Computed values

[OFR2] chalcopyrite zinc germanium arsenide in I-42d: longitudinal speed of sound = 4.80 km/s, transverse speed of sound = 2.80 km/s, Debye temperature = 327 K; vs experiment: transverse speed of sound 2.73 km/s, Debye temperature 263 K (from elastic constants)
[r2SCAN+U] pyrophanite (MnTiO3) in R-3 (remark: with HSE06's ε∞): highest phonon at Γ with LO-TO splitting = 763 cm⁻¹
[PBE+D3] SbSeI in Pnma (remark: the highest polar mode's): TO phonon at Γ = 206 cm⁻¹
[r2SCAN, corrected for spin-orbit coupling] FeSi-type PtAl: formation energy = -1.08 eV/atom; vs experiment: formation enthalpy -47.95 kcal/mol (298 K)